With DFT-r2SCAN, we obtain for orthorhombic HB<sub>3</sub>O<sub>4</sub> [I2<sub>1</sub>2<sub>1</sub>2<sub>1</sub>] a density of 0.93 g/cm³, an energy above competing phases of 60 meV/atom and a cohesive energy of 6.10 eV/atom.

Calculations on tetragonal TlS [I4/mcm] with DFT-PBE yield a density of 7.04 g/cm³, an energy above competing phases of 53 meV/atom and a cohesive energy of 2.74 eV/atom. As measured, it has a density of 7.62 g/cm³ (tetragonal).

Calculations on tetragonal Mn<sub>3</sub>FeIr<sub>6</sub> [P4/mmm] with DFT-r2SCAN yield a density of 16.73 g/cm³, a cohesive energy of 6.01 eV/atom and a states at Fermi level of 0.675 per eV per atom.

Calculations on tetragonal Cs<sub>4</sub>Hg<sub>2</sub>Pb<sub>9</sub> [I4mm] with DFT-r2SCAN yield a density of 7.02 g/cm³, an energy above competing phases of 44 meV/atom and a cohesive energy of 2.18 eV/atom.

Calculations on cubic Li<sub>2</sub>ZrAu [F-43m] with DFT-r2SCAN yield a density of 7.38 g/cm³, an energy above competing phases of 139 meV/atom, a cohesive energy of 3.31 eV/atom and a states at Fermi level of 0.84 per eV per atom.

With DFT-PBE, we obtain for 2H-AgAlO<sub>2</sub> a density of 6.09 g/cm³, an energy above competing phases of -46 meV/atom and a cohesive energy of 4.99 eV/atom.

With DFT-r2SCAN, we obtain for KBaY(BO3)2 [R3m] a density of 4.21 g/cm³ and a cohesive energy of 6.36 eV/atom.

Calculations on KMnN2 [Pnma] with DFT-r2SCAN yield a density of 3.40 g/cm³, a cohesive energy of 3.76 eV/atom and a states at Fermi level of 0.32 per eV per atom.

With DFT-r2SCAN, we obtain for rhombohedral SrSn<sub>2</sub>Sb<sub>2</sub> [R-3m] a density of 5.75 g/cm³, a cohesive energy of 3.16 eV/atom and a states at Fermi level of 0.023 per eV per atom.

Calculations on monoclinic CaFeO(BO<sub>3</sub>) [Cm] with DFT-r2SCAN yield a density of 3.66 g/cm³, an energy above competing phases of 49 meV/atom and a cohesive energy of 6.00 eV/atom.

With DFT-r2SCAN, we obtain for cubic Cu<sub>2</sub>O [Pn-3m] a density of 6.21 g/cm³, an energy above competing phases of 27 meV/atom and a cohesive energy of 4.03 eV/atom. In experiments on Cu2O (Pn-3m), the density is 6.14 g/cm³ (cuprite, 298 K, specific gravity) and the cohesive energy is 1094.4 kJ/mol (298 K).

With DFT-PBE, we obtain for hexagonal NpPdSb [P6<sub>3</sub>mc] a density of 11.07 g/cm³, a cohesive energy of 4.35 eV/atom and a states at Fermi level of 0.27 per eV per atom.

Calculations on rhombohedral Hg<sub>2</sub>Ni<sub>3</sub>F<sub>12</sub> [R-3] with r2SCAN+U yield a density of 6.14 g/cm³ and an energy above competing phases of 11 meV/atom.

With DFT-r2SCAN, we obtain for tetragonal ScIn [P4/mmm] a density of 5.96 g/cm³, a cohesive energy of 3.77 eV/atom and a states at Fermi level of 0.539 per eV per atom.

With DFT-r2SCAN, we obtain for orthorhombic Ag<sub>3</sub>AsS<sub>4</sub> [Pmn2<sub>1</sub>] a density of 4.84 g/cm³, an energy above competing phases of -2 meV/atom and a cohesive energy of 3.06 eV/atom.

With DFT-r2SCAN, we obtain for PbCuBS3 [C2/m] a density of 4.66 g/cm³, an energy above competing phases of 38 meV/atom and a cohesive energy of 4.11 eV/atom.